Calculated properties

MgZnGe2Te6 (Pm, #6) by revTPSS (remark: doubtful: it includes the strain energy of another functional's geometry) -> formation energy referenced to the Pm phases of MgGeTe3 and ZnGeTe3 0.624 meV/atom